First-principles data

formula & symmetry & system & method & formation energy [eV] \\
\hline
V$_4$W$_3$ & I4/mmm & neutral vanadium-site vacancy (v$_{\mathrm{V}}$) (site 2 of 2), 35-atom cell, V-rich & DFT-PBEsol & 3.54 \\